DFT results

Mn2MoSi (Fm-3m) by r2SCAN => crystallographic density Dx 8.21 g cm⁻³, formation energy with respect to competing phases 176 meV atom⁻¹, cohesion energy 4.31 eV/atom, total DOS at the Fermi energy 0.40 per eV per atom
monoclinic AlVO4 (P2/c) by r2SCAN => ΔEf -2.79 eV/atom